Calculations on FeAu3 [I4/mmm, #139] with HISS yield a calculated E_gap of 0.0 eV.

As measured, unstrained NiAl (CsCl structure, Pm-3m) has a band gap of 0 eV (metallic, no gap). Calculations on B2 NiAl [Pm-3m] (+2% uniaxial strain along [110], other dimensions held) with WC yield a calculated E_gap of 0.0 eV.

Calculations on RbK2InCl4 [P2/m, #10] ((001) biaxial strain, ε = +0.75%) with hybrid DFT (HSE06) yield a calculated E_gap of 4.3 eV.

With PBEsol0, we obtain for Ca4BiTe2Br [I4/mmm, #139] (under 1 GPa pressure) a calculated E_gap of 2.2 eV.

Calculations on ordered Mg0.25Cd0.75O [I4/mmm, #139] with hybrid DFT (HSE06) yield a calculated E_gap of 1.3 eV.

Calculations on ordered Hf0.5Ti1.5SiC3 [P3m1, #156] ((0001) in-plane biaxial strain of +1.5%, no out-of-plane cell relaxation) with DD-PBE0 yield a calculated E_gap of 1.3 eV.

With HISS, we obtain for Ce3GaN [Pm-3m, #221] a calculated E_gap of 0.0 eV.

Calculations on Al2Si [P4/nmm, #129] (using the Mg2Si cell parameters) with hybrid DFT (HSE06) yield a calculated E_gap of 0.0 eV.

Experiment gives AgCl (Fm-3m) a band gap of 3.2 eV (indirect). Calculations on NaCl-type silver monochloride with DFT-PBEsol yield a calculated E_gap of 0.7 eV.

With Hartree-Fock, we obtain for CuZn2GaTe4 [I-42m, #121] ((100) biaxial strain, ε = -0.8%) a calculated E_gap of 7.5 eV.

Calculations on V2WTi [Fm-3m, #225] (under 3 GPa pressure) with hybrid DFT (HSE06) yield a calculated E_gap of 0.0 eV.

Calculations on V3CN2 [Immm, #71] with HSE12s yield a calculated E_gap of 0.0 eV.